According to r²SCAN+D3(BJ)-ATM+SOC, the (0001) facet of Sc-Ir-Rh compound Sc4Ir2Rh (#166) (slab thickness = 21.9 Å) has a work function of 2.83 eV.

According to PBEsol, the (10-10) facet of Yb-Au-In compound YbAuIn (#189) (slab thickness = 13.5 Å) has a work function of 3.37 eV.

At the HSE06 level, the (010) Sc4NS surface (#12) (slab thickness = 10.0 Å) shows a work function of 3.16 eV.

At the HSE06 level, the (100) facet of hafnium cobalt germanide Hf2CoGe2 (#127) (slab thickness = 9.3 Å) shows a work function of 3.87 eV.

At the r2SCAN level, the (100) surface of NiSn2 (Pnma) (10.1 Å film) shows a work function of 4.36 eV.

At the rVV10 level, the (100) CaNiAsN surface (#129) (slab thickness = 5.5 Å) shows a work function of 3.39 eV.

According to r²SCAN+SOC, the (11-20) surface of PtCuAl (P-3m1) (8.5 Å film) has a work function of 5.01 eV.

According to r2SCAN, the (100) surface of Sb5Se5S2 (C2/m) (6.6 Å film) has a work function of 5.05 eV.

According to GAM, a (100) slab of Pd-Zn compound Pd2Zn5 (thickness ≈ 13 Å) has a work function of 4.20 eV.

At the r2SCAN level, the (100) facet of Mn-Ni compound MnNi3 (#139) (slab thickness = 5.3 Å) shows a work function of 4.59 eV.

According to PBEsol, a (001) slab of MnBiSe2Br (thickness ≈ 13 Å) (remark: not the ground state) has a work function of 3.95 eV.

At the HSE12s level, the (10-10) facet of Y-Sc-Al compound YSc2Al6 (#191) (slab thickness = 13.4 Å) shows a work function of 4.44 eV.

According to PBEsol, the (010) facet of Ba-Zn-Al compound Ba2Zn2Al (#12) (slab thickness = 7.4 Å) has a work function of 1.96 eV.

At the HISS level, the (100) surface of Ti2Se (C2/m) (13.7 Å film) shows a work function of 4.23 eV.

According to HSE06, the (110) facet of calcium silver copper nitride Ca4AgCuN2 (#38) (slab thickness = 7.1 Å) has a work function of 3.40 eV.

At the HSE06 level, a (110) slab of Rh-Cu-Al compound RhCu4Al5 (approx. thickness: 9 Å, orientation: {310} (parent cubic basis), substitution: Ag for outermost Cu) shows a work function of 4.10 eV.

At the HSE06 level, the (100) surface of Pt2CuAl (I4/mmm) (9.9 Å film) shows a work function of 4.83 eV.

At the LDA level, a (110) slab of Mo-Mn-Al compound MoMn2Al (thickness ≈ 8 Å) shows a work function of 4.74 eV.

At the HSE12 level, the (10-10) facet of Ru-Co-Cu compound RuCoCu (#164) (slab thickness = 4.5 Å) (remark: doubtful: the run may have ended in a false, metastable or unconverged electronic or spin state) shows a work function of 4.28 eV.

According to HISS, the (110) facet of Ca-Pt-Al compound CaPtAl4 (#63) (slab thickness = 4.0 Å) has a work function of 3.79 eV.

At the r2SCAN level, the (010) facet of Y-Pt-Ga compound Y2PtGa2 (#12) (slab thickness = 4.3 Å) shows a work function of 3.48 eV.

According to r²SCAN+SOC, the (11-20) facet of Ni-Au-In compound NiAuIn2 (#164) (slab thickness = 6.2 Å) has a work function of 4.32 eV.

According to r2SCAN, the (100) facet of calcium copper gallium germanide CaCu2GaGe (#44) (slab thickness = 12.0 Å) has a work function of 3.49 eV.

According to r²SCAN+rVV10, the (100) facet of nickel copper silicide NiCu2Si (#119) (slab thickness = 9.0 Å) has a work function of 4.78 eV.

At the r2SCAN level, a (101) slab of Au2SiTe4 (≈10-Å-thick layer, indices in the ordered crystal's lattice basis) shows a work function of 4.99 eV.

At the PBEsol level, the (001) facet of Fe-Ni compound FeNi2 (#63) (slab thickness = 7.0 Å) shows a work function of 4.82 eV.

At the r2SCAN level, the (100) surface of HfRuSi (Pnma) (12.7 Å film) shows a work function of 4.74 eV.

According to r2SCAN, a substitutional arsenic impurity at the tellurium site (As_Te) in a sheet of Ga2S2Te (substituted fraction x = 1/12) (remark: doubtful) has a work function of 5.36 eV.

At the vdW-DF3-opt2 level, the (0001) surface of Pt4B (R-3m) (15.8 Å film) shows a work function of 5.76 eV.

According to r²SCAN+rVV10, the (100) surface of Co2NiAl5 (I4mm) (4.0 Å film) has a work function of 4.61 eV.

According to HSE06, the (10-10) facet of Sc-Hf-Zn compound Sc2HfZn6 (#191) (slab thickness = 6.4 Å) has a work function of 4.23 eV.

According to r2SCAN, the (100) facet of Co-Pt-Ni compound Co5Pt4Ni4 (#87) (slab thickness = 9.2 Å) has a work function of 4.79 eV.